Simulation summary

| formula | system | theory | remark | ⁶⁷Zn NMR quadrupolar coupling parameter C_Q [MHz] | asymmetry η_Q of the quadrupole coupling tensor |
|---|---|---|---|---|---|
| amorphous InGaZnO4 with a low mass density of 5.53 g cm⁻³ | Zn atom (bonded to 4 O; 2.78 Å from the defect) at an O vacancy (charge +2; the missing O was bonded to 1 In, 1 Ga and 1 Zn; nearest metals Ga at 1.8 Å, Zn at 1.8 Å, In at 2.2 Å, Zn at 2.8 Å and Zn at 3.3 Å) | r2SCAN | such values missed their lab check; a learned potential made the glass | -26.4 | 0.76 |